Within binary-encounter-Bethe (BEB) theory on G0W0 levels//ωB97X-D3(BJ), gaseous BMe2(NEt2) (name: (diethylamino)dimethylborane) (remark: not checked against measurements) is found to have an electron-impact ionization rate constant (Maxwellian EEDF, T_e = 2 eV) of 4.4e-16 m³/s, an electron-impact ionization rate constant (Maxwellian EEDF, T_e = 3 eV) of 3.9e-15 m³/s, an electron-impact ionization rate constant (Maxwellian EEDF, T_e = 5 eV) of 2.8e-14 m³/s and an electron-impact ionization rate constant (Maxwellian EEDF, T_e = 10 eV) of 1.5e-13 m³/s.

gaseous RhF(OH) (name: fluoro(hydroxo)rhodium) was studied in binary-encounter-Bethe (BEB) theory on G0W0 levels//ωB97X-D3(BJ) (remark: not checked against measurements), where its electron-impact ionization rate constant (Maxwellian EEDF, T_e = 2 eV) equals 1.8e-16 m³/s, its electron-impact ionization rate constant (Maxwellian EEDF, T_e = 3 eV) equals 1.6e-15 m³/s, its electron-impact ionization rate constant (Maxwellian EEDF, T_e = 5 eV) equals 1.1e-14 m³/s and its electron-impact ionization rate constant (Maxwellian EEDF, T_e = 10 eV) equals 5.8e-14 m³/s.

Within binary-encounter-Bethe (BEB) theory on G0W0 levels//ωB97X-D3(BJ), gaseous SbCl3(PMe3) (name: trichloro(trimethylphosphine)antimony) (remark: not checked against measurements) is found to have an electron-impact ionization rate constant (Maxwellian EEDF, T_e = 2 eV) of 9.1e-16 m³/s, an electron-impact ionization rate constant (Maxwellian EEDF, T_e = 3 eV) of 7.2e-15 m³/s, an electron-impact ionization rate constant (Maxwellian EEDF, T_e = 5 eV) of 4.5e-14 m³/s and an electron-impact ionization rate constant (Maxwellian EEDF, T_e = 10 eV) of 2.2e-13 m³/s.

gaseous VCl3(OEt) (name: trichloro(ethoxo)vanadium) was studied in binary-encounter-Bethe (BEB) theory on G0W0 levels//ωB97X-D3(BJ) (remark: not checked against measurements), where its electron-impact ionization rate constant (Maxwellian EEDF, T_e = 2 eV) equals 3.4e-16 m³/s, its electron-impact ionization rate constant (Maxwellian EEDF, T_e = 3 eV) equals 3.3e-15 m³/s, its electron-impact ionization rate constant (Maxwellian EEDF, T_e = 5 eV) equals 2.5e-14 m³/s and its electron-impact ionization rate constant (Maxwellian EEDF, T_e = 10 eV) equals 1.4e-13 m³/s.

gaseous NbEtCl4 (name: tetrachloro(ethyl)niobium) was studied in binary-encounter-Bethe (BEB) theory on G0W0 levels//ωB97X-D3(BJ) (remark: not checked against measurements), where its electron-impact ionization rate constant (Maxwellian EEDF, T_e = 2 eV) equals 4.6e-16 m³/s, its electron-impact ionization rate constant (Maxwellian EEDF, T_e = 3 eV) equals 4.4e-15 m³/s, its electron-impact ionization rate constant (Maxwellian EEDF, T_e = 5 eV) equals 3.2e-14 m³/s and its electron-impact ionization rate constant (Maxwellian EEDF, T_e = 10 eV) equals 1.7e-13 m³/s.

gaseous VEtCl3 (name: trichloro(ethyl)vanadium) was studied in binary-encounter-Bethe (BEB) theory on G0W0 levels//ωB97X-D3(BJ) (remark: not checked against measurements), where its electron-impact ionization rate constant (Maxwellian EEDF, T_e = 2 eV) equals 3.5e-16 m³/s, its electron-impact ionization rate constant (Maxwellian EEDF, T_e = 3 eV) equals 3.4e-15 m³/s, its electron-impact ionization rate constant (Maxwellian EEDF, T_e = 5 eV) equals 2.5e-14 m³/s and its electron-impact ionization rate constant (Maxwellian EEDF, T_e = 10 eV) equals 1.3e-13 m³/s.

Within binary-encounter-Bethe (BEB) theory on G0W0 levels//ωB97X-D3(BJ), gaseous PbI3 (name: lead triiodide) (remark: not checked against measurements; too low, as an outer core shell is left out) is found to have an electron-impact ionization rate constant (Maxwellian EEDF, T_e = 2 eV) of 1.4e-15 m³/s, an electron-impact ionization rate constant (Maxwellian EEDF, T_e = 3 eV) of 9.5e-15 m³/s, an electron-impact ionization rate constant (Maxwellian EEDF, T_e = 5 eV) of 5e-14 m³/s and an electron-impact ionization rate constant (Maxwellian EEDF, T_e = 10 eV) of 2.1e-13 m³/s.

gaseous In(O)H (name: hydridooxoindium) was studied in binary-encounter-Bethe (BEB) theory on G0W0 levels//ωB97X-D3(BJ) (remark: not checked against measurements), where its electron-impact ionization rate constant (Maxwellian EEDF, T_e = 2 eV) equals 3e-16 m³/s, its electron-impact ionization rate constant (Maxwellian EEDF, T_e = 3 eV) equals 2.1e-15 m³/s, its electron-impact ionization rate constant (Maxwellian EEDF, T_e = 5 eV) equals 1.1e-14 m³/s and its electron-impact ionization rate constant (Maxwellian EEDF, T_e = 10 eV) equals 5.2e-14 m³/s.

gaseous c-C2H4O (name: ethylene oxide) was studied in binary-encounter-Bethe (BEB) theory on G0W0 levels//ωB97X-D3(BJ) (remark: not checked against measurements), where its electron-impact ionization rate constant (Maxwellian EEDF, T_e = 2 eV) equals 8.6e-17 m³/s, its electron-impact ionization rate constant (Maxwellian EEDF, T_e = 3 eV) equals 8.7e-16 m³/s, its electron-impact ionization rate constant (Maxwellian EEDF, T_e = 5 eV) equals 6.7e-15 m³/s and its electron-impact ionization rate constant (Maxwellian EEDF, T_e = 10 eV) equals 4e-14 m³/s.

Within binary-encounter-Bethe (BEB) theory on G0W0 levels//ωB97X-D3(BJ), gaseous InBr3(SMe2) (name: tribromo(dimethyl sulfide)indium) (remark: not checked against measurements) is found to have an electron-impact ionization rate constant (Maxwellian EEDF, T_e = 2 eV) of 8.9e-16 m³/s, an electron-impact ionization rate constant (Maxwellian EEDF, T_e = 3 eV) of 7.1e-15 m³/s, an electron-impact ionization rate constant (Maxwellian EEDF, T_e = 5 eV) of 4.4e-14 m³/s and an electron-impact ionization rate constant (Maxwellian EEDF, T_e = 10 eV) of 2.1e-13 m³/s.

gaseous SnCp(OH) (name: (cyclopentadienyl)(hydroxo)tin) was studied in binary-encounter-Bethe (BEB) theory on G0W0 levels//ωB97X-D3(BJ) (remark: not checked against measurements), where its electron-impact ionization rate constant (Maxwellian EEDF, T_e = 2 eV) equals 8.9e-16 m³/s, its electron-impact ionization rate constant (Maxwellian EEDF, T_e = 3 eV) equals 5.8e-15 m³/s, its electron-impact ionization rate constant (Maxwellian EEDF, T_e = 5 eV) equals 3.2e-14 m³/s and its electron-impact ionization rate constant (Maxwellian EEDF, T_e = 10 eV) equals 1.4e-13 m³/s.

gaseous BF(NH3) (name: amminefluoroboron) was studied in binary-encounter-Bethe (BEB) theory on G0W0 levels//ωB97X-D3(BJ) (remark: not checked against measurements), where its electron-impact ionization rate constant (Maxwellian EEDF, T_e = 2 eV) equals 1.7e-16 m³/s, its electron-impact ionization rate constant (Maxwellian EEDF, T_e = 3 eV) equals 1.3e-15 m³/s, its electron-impact ionization rate constant (Maxwellian EEDF, T_e = 5 eV) equals 8e-15 m³/s and its electron-impact ionization rate constant (Maxwellian EEDF, T_e = 10 eV) equals 4.2e-14 m³/s.